At the QSGW level, ordered Sc0.25Al0.75N [Amm2] shows a theoretical smallest direct gap of 5.338 eV.
According to DSH, Bi3S3O2 [I4/mmm] (+2.4% biaxial strain in the (001) plane, other dimensions held) has a theoretical smallest direct gap of 0.904 eV.